First-principles data

[PET-OMat-S (machine-learned potential)] Zr2PtNiSi4 [Pm]: ΔH_f = -0.51 eV atom⁻¹